Q: What does r2SCAN meta-GGA give for BaMgPt<sub>2</sub>Ga<sub>2</sub> (space group P-3m1)?
A: The Ba-5d N(E<sub>F</sub>) per eV per Ba atom is 0.43, the Pt-5d N(E<sub>F</sub>) per eV per Pt atom is 0.25, the Ga-4s N(E<sub>F</sub>) per eV per Ga atom is 0.057 and the Ga-4p N(E<sub>F</sub>) per eV per Ga atom is 0.62.

Task: estimate the r2SCAN+rVV10 result for Cs<sub>2</sub>YbCl<sub>4</sub> (space group I4/mmm).
Answer: pressure derivative of the band gap 124 meV/GPa, calculated ∂E<sub>g</sub>/∂(ln V) -2.76 eV, calculated volume deformation potential of the minimum direct band gap -2.76 eV and inverse volume compressibility 22.4 GPa

Q: What does r2SCAN meta-GGA give for LaNiRh (space group Imma)?
A: The number of electrons in occupied 4d states per Rh atom is 8.3 and the band center ε_4d − E<sub>F</sub> of occupied Rh states is -2.55 eV.

Task: estimate the r2SCAN+rVV10 result for C22H30Cl4N8Pd (space group P-1).
Answer: number of electrons in occupied 1s states per H atom 0.7, centre of gravity of the occupied H 1s states with respect to the top of the valence band -5.97 eV, number of electrons in occupied 3p states per Cl atom 5.5 and centre of gravity of the occupied Cl 3p states with respect to the top of the valence band -1.89 eV

Q: What does r2SCAN meta-GGA give for Sc8Ge3Se4S (space group R-3m)?
A: The V/N is 20 Å³ per atom.

Task: estimate the r2SCAN meta-GGA result for BaCu<sub>6</sub>As<sub>2</sub> (space group P4/mmm).
Answer: plasma frequency 4.36 eV, root-mean-square Fermi velocity 5.96 ×10⁵ m/s, ρλ 17.6 ×10⁻¹⁶ Ω m², ħω_p,min 3.40 eV, plasma frequency along the direction where it is highest 4.77 eV and ρλ product along the best axis 15.3 ×10⁻¹⁶ Ω m²

Q: What does r2SCAN meta-GGA give for Li<sub>3</sub>PuS<sub>4</sub> (space group P2/c)?
A: The electron effective mass at 6° from the normal to the ab plane is 3.1 m₀, the electron effective mass along [010] is 16 m₀ and the effective electron mass at 6° to the a direction is 21 m₀.

Q: What does r2SCAN meta-GGA give for TiPd<sub>6</sub>Sb (space group P4/mmm)?
A: The volume-normalised absorption cross-section of a small spherical particle in water over 400–700 nm is 11 μm²/μm³ and the volume-normalised absorption cross-section of a small spherical particle in water over 700–1350 nm is 2.7 μm²/μm³.